[G0W0 with the Bethe-Salpeter equation (from r2SCAN)] ScHBr2 (P63/mmc): energy of the lowest direct exciton by G0W0 and the Bethe-Salpeter equation = 4.04 eV, computed binding energy of the exciton that the optical gap counts = 0.48 eV
[G0W0 with the Wannier-Mott model (from r2SCAN)] Ca2WPN5 (Ima2): energy of the lowest direct exciton by G0W0 and the Bethe-Salpeter equation = 1.71 eV